Computed values

r²SCAN+rVV10 run on clean Mo(110), bis(diethylamino)silane adsorbed on a full inhibitor layer of (dimethylamino)trimethylsilane (bound by SiMe3(NMe2) → SiC5H14N* + ½ H2; 2.0 per nm²), less one molecule per cell,, 1.54 nm² supercell (remark: not checked against measurements) finished: adsorption energy for molecular (undissociated) adsorption, negative if favourable = -3.42 eV
r²SCAN+rVV10//rev-vdW-DF2 run on reaction Ir(C2H4)(Cp)* → Ir(Cp)* + C2H4* on Ir(111) (remark: this method puts whole depositions too far uphill) finished: reaction energy E_rxn, non-interacting separate adsorbates = -0.25 eV
r²SCAN+rVV10//rev-vdW-DF2 run on CH₂C(O)CHCC(CC)CC* → CH₂C(O)CHCC(C)CC* + C* on Ru(10-11) (remark: the same calculation in rev-vdW-DF2 missed its lab check) finished: Ea from the adsorbed reactant = 1.07 eV
r²SCAN run on InGaZnO₄ (amorphous, low density, 4.75 g/cm³), O atom (bonded to 1 In, 1 Ga and 1 Zn at 1.83 to 2.09 Å) (the lower in coupling of 2 such), pristine structure from quench run 7 (remark: such values missed their lab check; a learned potential made the glass) finished: nuclear quadrupole coupling constant C_Q of ¹⁷O = 4.09 MHz, EFG asymmetry parameter η = 0.75